AlBaNaH6 (F-43m, #216); HSE06 hybrid DFT; calculated E_gap 3.80 eV
NiInLa2B2N2 (P-4m2, #115); SCAN; near-Fermi-level density of states (DOS, window half-width ≈ 0.2 eV) 0.317 states/eV per atom
ZnPtSi (F-43m, #216); vdW-DF-cx; enthalpy of formation -0.34 eV per atom
TiMo2V (F-43m); GGA-PBEsol; cell volume per atom 14.7 Å^3/atom